DFT results

DFT (LDA) run on wurtzite Al0.67Sc0.33N co-doped with Ca (2.08% of cation sites) and Ti (2.08% of cation sites), unstressed, disorder represented by a single Al30Sc16TiCaN48 quasirandom cell finished: ε⊥(0) relative to c at fixed strain = 10.08, c-axis static dielectric constant, strain-clamped = 14.41
r²SCAN+rVV10 run on wurtzite Al0.67Sc0.33N co-doped with Mg (8.33% of cation sites) and Hf (8.33% of cation sites), unstressed, disorder represented by a single Al24Sc16Hf4Mg4N48 quasirandom cell finished: ε⊥(0) relative to c at fixed strain = 9.80, c-axis static dielectric constant, strain-clamped = 15.83
r²SCAN+rVV10 run on wurtzite Ga0.75Sc0.25N doped with 4.17% Lu on the cation sites, unstressed, disorder represented by a single Ga34Sc12Lu2N48 quasirandom cell (remark: not checked against measurements) finished: ε⊥(0) relative to c at fixed strain = 10.52, c-axis static dielectric constant, strain-clamped = 12.84
r²SCAN+rVV10 run on wurtzite AlN with Lu on 33.3% of the cation sites, (0001) film at -1% biaxial strain, one quasi-random Al32Lu16N48 cell (remark: not checked against measurements) finished: ε⊥(0) relative to c at fixed strain = 9.18, c-axis static dielectric constant, strain-clamped = 11.57
DFT (LDA) run on germanium-doped wurtzite GaN (18.8% of the cation sites) with 6.25% compensating cation vacancies, unstressed, disorder represented by a single Ga36Ge9N48 quasirandom cell (remark: not checked against measurements) finished: ε⊥(0) relative to c at fixed strain = 9.98, c-axis static dielectric constant, strain-clamped = 11.07
DFT-PBEsol run on wurtzite AlN co-doped with Mg (16.7% of cation sites) and Zr (16.7% of cation sites), (0001) film, εxx = εyy = -1%, single SQS cell (Al32Mg8Zr8N48) (remark: not checked against measurements) finished: ε⊥(0) relative to c at fixed strain = 9.97, c-axis static dielectric constant, strain-clamped = 13.14
DFT (r2SCAN) run on wurtzite AlN co-doped with Mg (8.33% of cation sites) and Si (8.33% of cation sites), (0001) film, εxx = εyy = 0%, single SQS cell (Al40Mg4Si4N48) (remark: not checked against measurements) finished: ε⊥(0) relative to c at fixed strain = 7.96, c-axis static dielectric constant, strain-clamped = 9.34
r²SCAN+rVV10 run on wurtzite-type AlN substituted with calcium on 12.5% of the cation sites and compensating nitrogen vacancies on 4.17% of the nitrogen sites, unstressed, disorder represented by a single Al42Ca6N46 quasirandom cell finished: ε⊥(0) relative to c at fixed strain = 9.28, c-axis static dielectric constant, strain-clamped = 11.29
r²SCAN+rVV10 run on wurtzite GaN co-doped with Zn (16.7% of cation sites) and Ti (16.7% of cation sites), (0001) film, εxx = εyy = +2%, single SQS cell (Ga32Zn8Ti8N48) (remark: not checked against measurements) finished: ε⊥(0) relative to c at fixed strain = 12.00, c-axis static dielectric constant, strain-clamped = 13.95
r²SCAN+rVV10 run on wurtzite AlN doped with 50% Sc on the cation sites, (0001) film, εxx = εyy = +2%, single SQS cell (Al24Sc24N48) (remark: not checked against measurements) finished: ε⊥(0) relative to c at fixed strain = 10.65, c-axis static dielectric constant, strain-clamped = 24.70
DFT-PBEsol run on wurtzite GaN with Ca on 16.7% of the cation sites and Si on 16.7% of the cation sites, (0001) film at +2% biaxial strain, one quasi-random Ga32Ca8Si8N48 cell (remark: not checked against measurements) finished: ε⊥(0) relative to c at fixed strain = 12.20, c-axis static dielectric constant, strain-clamped = 12.65
DFT (r2SCAN) run on wurtzite AlN doped with 16.7% Y on the cation sites, (0001) film, εxx = εyy = -1%, single SQS cell (Al40Y8N48) (remark: not checked against measurements) finished: ε⊥(0) relative to c at fixed strain = 9.06, c-axis static dielectric constant, strain-clamped = 11.11
DFT (LDA) run on S-doped wurtzite ZnO (2.08% anion substitution), unstrained Zn48O47S supercell (remark: not checked against measurements) finished: ε⊥(0) relative to c at fixed strain = 9.45, c-axis static dielectric constant, strain-clamped = 10.21
DFT (LDA) run on wurtzite GaN doped with 8.33% Lu on the cation sites, (0001) film, εxx = εyy = -3%, single SQS cell (Ga44Lu4N48) (remark: not checked against measurements) finished: ε⊥(0) relative to c at fixed strain = 9.44, c-axis static dielectric constant, strain-clamped = 10.73
DFT (r2SCAN) run on wurtzite AlN with Li on 4.17% of the cation sites and Hf on 8.33% of the cation sites, stress-free, one quasi-random Al42Hf4Li2N48 cell finished: ε⊥(0) relative to c at fixed strain = 8.35, c-axis static dielectric constant, strain-clamped = 10.45
DFT (LDA) run on wurtzite AlN with Sc on 29.2% of the cation sites, stress-free, one quasi-random Al34Sc14N48 cell finished: ε⊥(0) relative to c at fixed strain = 9.60, c-axis static dielectric constant, strain-clamped = 12.97
DFT-PBEsol run on silicon-doped wurtzite AlN (6.25% of the cation sites) with 2.08% compensating cation vacancies, unstressed, disorder represented by a single Al44Si3N48 quasirandom cell finished: ε⊥(0) relative to c at fixed strain = 8.45, c-axis static dielectric constant, strain-clamped = 10.00
DFT (LDA) run on wurtzite AlN co-doped with Zn (16.7% of cation sites) and Zr (16.7% of cation sites), (0001) film, εxx = εyy = -2%, single SQS cell (Al32Zn8Zr8N48) (remark: not checked against measurements) finished: ε⊥(0) relative to c at fixed strain = 10.42, c-axis static dielectric constant, strain-clamped = 13.58
hybrid DFT (HSE06) run on wurtzite Al0.75Sc0.25N co-doped with Mg (8.33% of cation sites) and Ti (8.33% of cation sites), unstressed, disorder represented by a single Al28Sc12Ti4Mg4N48 quasirandom cell finished: ε⊥(0) relative to c at fixed strain = 9.56, c-axis static dielectric constant, strain-clamped = 13.70
DFT-PBEsol run on hexagonal wurtzite Al0.67Sc0.33N with a cation-site Si fraction of 4.17% and an anion-site C fraction of 4.17%, unstressed, disorder represented by a single Al30Sc16Si2C2N46 quasirandom cell finished: ε⊥(0) relative to c at fixed strain = 10.29, c-axis static dielectric constant, strain-clamped = 14.81
DFT (r2SCAN) run on wurtzite GaN co-doped with Ca (25% of cation sites) and Ti (25% of cation sites), unstressed, disorder represented by a single Ga24Ca12Ti12N48 quasirandom cell (remark: not checked against measurements) finished: ε⊥(0) relative to c at fixed strain = 12.21, c-axis static dielectric constant, strain-clamped = 14.29
hybrid DFT (HSE06) run on wurtzite Ga0.75Sc0.25N doped with 8.33% In on the cation sites, unstressed, disorder represented by a single Ga32Sc12In4N48 quasirandom cell (remark: not checked against measurements) finished: ε⊥(0) relative to c at fixed strain = 10.21, c-axis static dielectric constant, strain-clamped = 12.29
DFT (LDA) run on wurtzite Al0.83Sc0.17N doped with 12.5% La on the cation sites, unstressed, disorder represented by a single Al34Sc8La6N48 quasirandom cell finished: ε⊥(0) relative to c at fixed strain = 11.84, c-axis static dielectric constant, strain-clamped = 15.40
hybrid DFT (HSE06) run on wurtzite-type AlN substituted with magnesium on 6.25% of the cation sites and compensating nitrogen vacancies on 2.08% of the nitrogen sites, unstressed, disorder represented by a single Al45Mg3N47 quasirandom cell finished: ε⊥(0) relative to c at fixed strain = 7.83, c-axis static dielectric constant, strain-clamped = 9.24